Simulation summary

Calculations on NaTi2(P2O7)2 (P1) with r2SCAN+U yield an E$_f$ of -2.75 eV atom⁻¹.
With r2SCAN+rVV10, we obtain for GeVSe$_4$ (#10) a density of states at the Fermi energy of 0.52 per eV per atom.
Calculations on CmIBr2 (C2/m) with r2SCAN+rVV10 yield an occupied Br 4p band centre relative to the VBM of -1.80 eV.
Calculations on LaIrPdP2 (P4/nmm) with hybrid DFT (HSE06) yield a theoretical E$_{gap}$ of 0.00 eV.
Calculations on ScCuBeP2 (P3m1) with DFT (r2SCAN) yield a L* value of 72, an a* of 1, a b* (CIELAB color) of 5 and a CIELAB chroma C* of 5.
Calculations on Na$_2$CeBiSe$_4$ (#10) with r2SCAN+rVV10 yield an E_above_hull of 2 meV/atom, a cohesive energy per atom of 3.90 eV atom⁻¹, a calculated density of 5.49 g cm⁻³ and a SOC-corrected formation energy of -1.361 eV atom⁻¹.
Calculations on Sc2Mg2Ag2AuTl (P-4m2) with DFT (r2SCAN) yield an ε$_1$ at 633 nm of -3.6 and an imaginary relative permittivity (2nk) at 633 nm of 10.
With DFT (r2SCAN), we obtain for Sc$_2$ZrIr (#63) a λ at the reflectance dip of 390 nm and a reflectance at the dip minimum of 40 %.
Calculations on SrMg2RhGa (P4/mmm) with DFT (r2SCAN) yield an EFG tensor eigenvalue V$_{zz}$ for Sr of -0.91 ×10²¹ V/m², an EFG asymmetry parameter η at the Sr site of 0.00, an unsigned quadrupole coupling constant (QCC) of Sr of 6.73 MHz, a highest nuclear quadrupole resonance frequency of strontium of 1.12 MHz, an EFG tensor eigenvalue V$_{zz}$ for Mg of -3.72 ×10²¹ V/m² and an EFG asymmetry parameter η at the Mg site of 0.29.
Calculations on BiIn$_3$S$_4$ (#9) with r2SCAN with spin–orbit coupling yield a SOC-induced valence-band spin splitting of 100 meV, a valence-band spin-splitting strength α$_v$ of 0.70 eV Å, a conduction-electron spin splitting of 26 meV and a conduction band spin splitting parameter α$_c$ of 0.75 eV Å.
Calculations on SrCuGa2Al (I-4m2) with DFT (r2SCAN) yield an EFG tensor eigenvalue V$_{zz}$ for Al of -1.01 ×10²¹ V/m², an EFG asymmetry parameter η at the Al site of 0.00, an unsigned quadrupole coupling constant (QCC) of Al of 3.57 MHz and a highest nuclear quadrupole resonance frequency of aluminum of 1.07 MHz.
With r2SCAN shifted to the HSE06 gap, we obtain for Zn$_2$SiO$_4$ (#121) a n$_∞$ of 1.69, a high-frequency relative permittivity of 2.84, a n(589 nm) of 1.71, a birefringence Δn at long wavelengths of 0.015, a Δn(589 nm) of 0.015 and an Abbe's number of 53. Measurements on Zn2SiO4 (willemite, R-3) find a refractive index of 1.691 (at 589 nm) and a size of the birefringence of 0.03 (at 589 nm).
Calculations on Na$_4$ScPu$_3$Se$_8$ (#166) with r2SCAN+rVV10 yield a magnitude of the Pu spin magnetic moment with spin-orbit coupling of 4.63 μ_B and a total spin moment (SOC included) of 14.56 μB per formula unit.
Calculations on MnRuGe (#189) with DFT (r2SCAN) yield an incompressibility of 172 GPa.
With DFT (r2SCAN), we obtain for ScPt$_7$P$_2$ (#139) an ε$_2$ at 3 eV excluding the intraband (Drude) term of 18 and an ε$_2$ at 5 eV excluding the intraband (Drude) term of 10.
With r2SCAN+rVV10, we obtain for BaCaBi$_3$ (#52) a Ba 5p orbital occupancy per atom of 6.0, a DOS-weighted average of E − E$_F$ over occupied Ba 5p states of -13.92 eV, a Bi 6s orbital occupancy per atom of 1.9, a DOS-weighted average of E − E$_F$ over occupied Bi 6s states of -10.61 eV, a Bi 6p orbital occupancy per atom of 3.9 and a DOS-weighted average of E − E$_F$ over occupied Bi 6p states of -2.16 eV.
Calculations on NaLi$_3$GeO$_4$ (#88) with DFT (r2SCAN) yield a second-order elastic constant C$_{16}$ of -6.0 GPa.
Calculations on C$_{10}$H$_{11}$NTe (#2) with r2SCAN+rVV10 yield a theoretical E$_g$^dir of 3.06 eV and a bandgap calculated with spin–orbit coupling (SOC) of 3.02 eV.
With hybrid DFT (HSE06), we obtain for cerium manganese tin oxide (CeMn2SnO6) (R3) a theoretical E$_g$^dir of 2.48 eV and a bandgap calculated with spin–orbit coupling (SOC) of 2.38 eV.
Calculations on TiCuZnSn (#47) with DFT (r2SCAN) yield a mean interband ε″ (800–2500 nm) of 19.
With DFT (r2SCAN), we obtain for Ba2BiSbO6 (Pn-3) an unsigned quadrupole coupling constant (QCC) of Sb of 0.242 MHz, a highest nuclear quadrupole resonance frequency of antimony of 0.073 MHz, an EFG tensor eigenvalue V$_{zz}$ for O of 9.01 ×10²¹ V/m², an EFG asymmetry parameter η at the O site of 0.03, an unsigned quadrupole coupling constant (QCC) of O of 5.58 MHz and a highest nuclear quadrupole resonance frequency of oxygen of 1.67 MHz.
Calculations on Y3Os8B6 (Fmmm) with DFT (r2SCAN) yield a worst-axis resistivity scaling figure of merit ρ$_0$ × λ of 18.4 ×10⁻¹⁶ Ω m².
With DFT (r2SCAN), we obtain for Nb$_5$As$_4$ (#87) an EFG tensor eigenvalue V$_{zz}$ for As of -6.76 ×10²¹ V/m², an EFG asymmetry parameter η at the As site of 0.54, an unsigned quadrupole coupling constant (QCC) of As of 50.8 MHz and a highest nuclear quadrupole resonance frequency of arsenic of 26.6 MHz.
With r2SCAN+U, we obtain for double perovskite Ca$_2$CrSbO$_6$ a rate of change of the band gap with pressure of 19.2 meV/GPa, a theoretical volumetric deformation potential of the energy gap of -3.39 eV, a theoretical direct band gap deformation potential ∂E$_g$,dir/∂ln V of -3.41 eV, a fractional change in magnetic moment per fractional change in volume of 0.13 and a bulk modulus (K) of 177 GPa.